First-principles data

Formula & System & Method & Remark & Intensity-weighted harmonic frequency ΣI_iω_i/ΣI_i [cm^-1] \\
\hline
α-cristobalite SiO2(101) with 4.9 single silanols per nm² & band of the antisymmetric deformation of CH3 bonded to O (6 modes per cell) at the reacting site after the step O-H* + Si(nPr)(OMe)3 → O-Si(OMe)3* + C3H8, 1.6 nm² cell & PBEsol & such values missed their lab check in r2SCAN+rVV10; the product may have lower forms & 1426 \\